Calculated properties

With r2SCAN with semicore states, we obtain for an O atom (bonded to 2 In, 1 Ga and 1 Zn at 1.96 to 2.26 Å) in a-InGaZnO4 cooled at a rate of 3 × 10¹² K/s (quenched structure 5, no defects) (remark: such values missed their lab check; a learned potential made the glass; the sign means little, as η is near 1) a ¹⁷O NMR quadrupolar coupling parameter C_Q of -2.02 MHz.